First-principles data

We ran r²SCAN on the (0001) surface of Pt3B in P6_322 and found that its work function φ is 5.60 eV.
When Mo6Ga2Ge7 in R-3 is calculated with r²SCAN, the density is 7.93 g cm⁻³, the cohesive energy of the solid is 4.38 eV atom⁻¹ and the DOS at EF is 0.373 per eV per atom.
We ran r2SCAN+rVV10 on CsNb2Ge2As2 in I4/mmm and found that its magnetic moment per atom is 0.00 μB/atom.
We ran r2SCAN+rVV10 on RhPd3Bi8 in R-3 and found that its bulk modulus is 87 GPa.
When CsLiHfTeS2 in Cmcm (treated as non-magnetic) is calculated with r2SCAN+rVV10, the E_f is -1.49 eV atom⁻¹.
When the (211) surface of LiFe3Rh4 in Im-3m is calculated with r²SCAN, the surface energy σ is 2.31 J/m^2.
We ran r²SCAN on ZrNb3In10 in Amm2 (slab: large) and found that its E_ads(H) − E_ads(N) (r2SCAN) is 0.78 eV.
When the (1 1 2) surface of LaZn2Ga4 in P-4m2 is calculated with GGA-PBEsol, the surface energy σ is 0.76 J/m^2.